{"formula": "Bi₂Se", "sg": "P3̄m1", "xc": "rev-vdW-DF2", "interlayer sliding barrier [meV/Å²]": 6.12, "sliding barrier ΔE_slide (larger value if there are two inequivalent gaps) [meV/Å²]": 6.12}
{"formula": "Li3Ce4O4S4", "sg": "I-42m", "xc": "r²SCAN", "average volume per atom [A^3/atom]": 17.5}